Compound	Space group	System	Functional	Remark	Result
CuPd	Pm-3m	mode I cleavage on (111), cleaved between atomic layers 0.86 Å apart, one surface Cu-terminated and the other Pd-terminated	r²SCAN	-	cleavage stress σ at an opening of 0.15 Å (unrelaxed) 12.7 GPa; cleavage stress σ at an opening of 0.3 Å (unrelaxed) 19.2 GPa; cleavage stress σ at an opening of 0.45 Å (unrelaxed) 22.1 GPa; cleavage stress σ at an opening of 0.6 Å (unrelaxed) 22.8 GPa; cleavage stress σ at an opening of 0.8 Å (unrelaxed) 21.9 GPa; cleavage stress σ at an opening of 1.05 Å (unrelaxed) 19.4 GPa
3C-carborundum	-	Ru-for-Si substitution (RuSi), 3C polytype, charge +1, spin 1/2, about D2d symmetry, nucleus: Si with 4 C at 1.88 to 1.89 Å, 5.35 Å from the atom with the most spin, mean of 4 alike	PBEsol on HSE06 geometries	the isotropic part lacks core polarization	²⁹Si Fermi contact term -0.96 MHz; axial component b of the ²⁹Si hyperfine tensor (A∥ = a + 2b) -0.39 MHz
rhombohedral molybdenum(IV) sulfide	-	Sr-for-Mo substitution (SrMo)	r²SCAN+rVV10 with HSE06 band edges	such peaks were too low in GaN	peak photon energy emitted if hole capture by the -2 charge state is radiative 0.69 eV
N-vacancy defect near the interface between Al2SiO5 and GaN(0001)	-	GaN (000-1) N-face against Al2SiO5, interface 2, 3.5 Å into GaN, site bonded to 4 Ga	r²SCAN	one site in one model; not converged with the cell's size; an unsure charge correction; the same calculation in HSE06 missed its lab check	defect effective U parameter centered on charge state +2 -0.47 eV; defect effective U parameter centered on charge state +1 2.09 eV